Simulation summary

Crystal	Case	Theory	Remark	N 1s XPS chemical shift vs. gas-phase SiH[N(CH3)2]3 (N bonded to 2 C and Si) [eV]
SiO2 (amorphous, 4.1 surface OH per nm²)	N atom (in C2H8NSi; bonded to 2 C and Si; accepting an H bond from O) of the adsorbed product of the step O-SiH(NMe2)2* → O-SiH2(NMe2)* + MeN=CH2 (earlier: SiH(NMe2)3 binds at O-H and loses NMe2 as HNMe2), adsorbed at an areal density of 0.69/nm²	HSE06 ΔSCF on r²SCAN+rVV10 geometries	not checked against measurements; one small patch, and a learned potential made the glass; the surface is metastable, as it has a lower form; the product may have lower forms	1.07